Simulation summary

Crystal & Symmetry & Theory & Remark & Formation energy per atom [eV per atom] & observed \\
\hline
KSrHfNbO6 & F-43m & SOGGA11 & - & -2.55 & - \\
Ga$_4$CuMnSc$_2$ & #38 & SevenNet-l3i5 (machine-learned potential) & - & -0.46 & - \\
BaTiH4 & R-3m & optB88-vdW & - & -0.28 & - \\
Ba$_3$GeS$_4$ & #123 & LDA & doubtful: it includes the strain energy of another functional's geometry & -1.64 & - \\
TiS2 & C2/m & HSE06+D3(BJ) & doubtful: it includes the strain energy of another functional's geometry & -1.30 & TiS2 (hexagonal, P-3m1): formation enthalpy = -407.1 kJ/mol (298 K) \\
MgLa2Co2 & Cmmm & BEEF-vdW & doubtful: it includes the strain energy of another functional's geometry & -0.08 & - \\
In$_2$NaAgTe$_4$ & #121 & PBEsol & - & -0.34 & - \\
Sn$_2$YNaO$_6$ & #123 & r2SCAN & - & -2.26 & - \\
MnFeCd & Pnma & HSE06 & doubtful & 0.16 & - \\
Al$_5$IrPdSr & #44 & r²SCAN+rVV10 & - & -0.68 & - \\
GaPtLaSi & #63 & PET-OMat-S (machine-learned potential) & - & -0.99 & - \\
AlVF$_5$ & #71 & mBEEF & doubtful: it includes the strain energy of another functional's geometry & -3.48 & - \\